{"compound": "CdHfF6", "space_group": "P4/mmm", "system": "P4/mmm order with 33% unlike pairs", "method": "HSE06", "median photon energy of the optical transitions [eV]": 13.79}
{"compound": "La₂Mn₁₇", "space_group": "R3̄m, No. 166", "method": "PBEsol+DMFT", "largest screened d-shell local moment in the paramagnetic phase [Bohr magnetons]": 1.808, "largest instantaneous d-electron local moment [Bohr magnetons]": 2.668, "mass enhancement factor": 2.816}
{"compound": "Mg₂MoO₅", "space_group": "Cmcm, No. 63", "method": "PBEsol", "ΔH_f [eV/atom]": -2.4}
{"compound": "CO₂ (carbon dioxide)", "space_group": "Fm3̄m, No. 225", "method": "r2SCAN+rVV10", "near-Fermi-level density of states (DOS, window half-width ≈ 0.4 eV) [states/eV per atom]": 0.624, "relative energy vs. the Pbcn polymorph [meV per atom]": 3808}
{"compound": "LaSiNbO₆", "space_group": "P3̄1c, No. 163", "method": "HSE06", "mean atomic volume [Å^3/atom]": 13}
{"compound": "N₂O (dinitrogen monoxide)", "space_group": "Pnma, No. 62", "system": "shear strain of +3.38% between the [001] and [100] directions", "method": "HSE06+D3", "calculated smallest direct gap [eV]": 7.720, "elastic strain energy [meV per atom]": 0.241, "τ [GPa]": 0.120}
{"compound": "K2CdGe", "space_group": "Cmcm", "method": "r2SCAN50", "calculated smallest direct gap [eV]": 2.384}
{"compound": "Rb₂PdH₆", "space_group": "Fm3̄m, No. 225", "system": "(001)-plane biaxial strain: +0.5%", "method": "HSE06", "calculated smallest direct gap [eV]": 4.542, "elastic strain energy [meV per atom]": 0.071, "mean in-plane normal stress in the tension-positive convention [GPa]": 0.130}
{"compound": "BiOF (bismuth oxide fluoride)", "space_group": "R3̄m, No. 166", "system": "pressurized to 6 GPa", "experiment": "BiOF (zavaritskite, P4/nmm) at ambient pressure: refractive index 2.213 (at 589 nm)", "method": "HSE06+BSE", "E_b (lowest direct exciton) [eV]": 0.392, "n at 589 nm including e–h interaction": 2.336}
{"compound": "NbMo4Co", "space_group": "F-43m", "method": "PET-OMat-S (machine-learned potential)", "remark": "not the ground state", "mean atomic volume [Å^3/atom]": 16}
{"compound": "orthorhombic antiperovskite Sr₃SiO", "system": "(001)-plane biaxial strain: -2.4%", "method": "MACE-MPA-0 (machine-learned potential)", "elastic strain energy [meV per atom]": 9.336, "mean in-plane normal stress in the tension-positive convention [GPa]": -2.522}
{"compound": "AcLaTl₂Te₃Se", "space_group": "C2/m, No. 12", "system": "(001)-plane biaxial strain: +1%", "method": "HSE06", "d_max from Te to its first coordination shell [Å]": 3.501, "relative change in the (001) interplanar spacing [%]": -0.914}